DFT results

According to PBEsol on rescaled r2SCAN geometries, F_i in TaSi2 (No. 180) (in equilibrium with HF and H2 at 1 bar each, compound phases excluded) (remark: not checked against measurements) has a log10 of the solubility in F atoms per host atom (100 °C) of -56.1, a log10 of the solubility in F atoms per host atom (400 °C) of -33.1 and a log10 of the solubility in F atoms per host atom (800 °C) of -22.3.
According to RPBE on rescaled r2SCAN geometries, F_i in RhAl (No. 221) (in equilibrium with HF and H2 at 1 bar each, compound phases excluded) (remark: not checked against measurements) has a log10 of the solubility in F atoms per host atom (100 °C) of -55.6, a log10 of the solubility in F atoms per host atom (400 °C) of -32.8 and a log10 of the solubility in F atoms per host atom (800 °C) of -22.2.
According to RPBE on rescaled r2SCAN geometries, interstitial F in NbAl3 (I4/mmm) (under 1 bar of F2, if no compound forms) (remark: not checked against measurements) has a log10 of the solubility in F atoms per host atom (400 °C) of -2.7 and a log10 of the solubility in F atoms per host atom (800 °C) of -3.1.
According to RPBE on rescaled r2SCAN geometries, interstitial F in Ru (P63/mmc) (under 1 bar of F2, if no compound forms) (remark: not checked against measurements) has a log10 of the solubility in F atoms per host atom (100 °C) of -53.9, a log10 of the solubility in F atoms per host atom (400 °C) of -31.9 and a log10 of the solubility in F atoms per host atom (800 °C) of -21.6.
At the r2SCAN+rVV10 on rescaled r2SCAN geometries level, F_i in TiAl3 (No. 139) (in equilibrium with HF and H2 at 1 bar each, compound phases excluded) (remark: not checked against measurements) shows a log10 of the solubility in F atoms per host atom (100 °C) of -21.4, a log10 of the solubility in F atoms per host atom (400 °C) of -13.7 and a log10 of the solubility in F atoms per host atom (800 °C) of -10.1.
At the PBEsol on rescaled r2SCAN geometries level, F_i in CuAl2 (No. 140) (in equilibrium with HF and H2 at 1 bar each, compound phases excluded) (remark: not checked against measurements) shows a log10 of the solubility in F atoms per host atom (100 °C) of -3.2, a log10 of the solubility in F atoms per host atom (400 °C) of -3.9 and a log10 of the solubility in F atoms per host atom (800 °C) of -4.2.
At the r2SCAN level, F_i in Pd2Si (No. 189) (in equilibrium with HF and H2 at 1 bar each, compound phases excluded) (remark: not checked against measurements) shows a log10 of the solubility in F atoms per host atom (100 °C) of -24.4, a log10 of the solubility in F atoms per host atom (400 °C) of -15.6 and a log10 of the solubility in F atoms per host atom (800 °C) of -11.4.
At the PBEsol on rescaled r2SCAN geometries level, F_i in Rh (No. 225) (in equilibrium with HF and H2 at 1 bar each, compound phases excluded) (remark: not checked against measurements) shows a log10 of the solubility in F atoms per host atom (100 °C) of -83.3, a log10 of the solubility in F atoms per host atom (400 °C) of -48.3 and a log10 of the solubility in F atoms per host atom (800 °C) of -32.0.